amorphous In-Ga-Zn oxide (In:Ga:Zn = 5:1:6), In atom (neighbours O at 2.09, 2.13, 2.19, 2.29, 2.45 and 2.54 Å; nearest metal Zn at 2.98 Å; 5.24 Å from the defect) at an O vacancy (charge +1; the missing O was bonded to 1 In and 3 Zn; nearest metals In at 2.0 Å, Zn at 2.4 Å, Zn at 2.5 Å, Zn at 2.7 Å and Zn at 3.7 Å)
functional: LAK on r2SCAN geometries
remark: a learned potential made the glass; this form is never the stable one in HSE06
s-like net spin within the atom's PAW radius: 0.001 electrons
np↑ − np↓ within the atomic PAW sphere: 0.001 electrons
d-orbital spin population in the atom's PAW sphere: 0.000 electrons

amorphous Ta2O5, one H2O molecule, at one cell's lowest site, centred 2.08 Å from the nearest atom of the undisturbed glass, closest contact H to O 1.52 Å
functional: PBE0-D3(BJ) on r2SCAN+rVV10 geometries
remark: not checked against measurements; a learned potential made the glass; for the intact gas, which may also react with the glass
E_sol (vs. free gas, < 0 if bound): -1.26 eV